Calculations on Mn on W's site beside a vacancy of Se in free-standing monolayer 2H-WSe2 with r2SCAN+rVV10 (remark: not checked against measurements) yield a formation energy when neutral (from α-Mn, bcc W and solid Se) of 3.35 eV.

Calculations on Se-site N₂ substitutional in a freestanding trigonal-prismatic (2H) MoSe₂ monolayer with rev-vdW-DF2 (remark: the same atoms are lower as another defect; not checked against measurements) yield a formation energy when neutral (from N2 gas and solid Se) of 2.90 eV.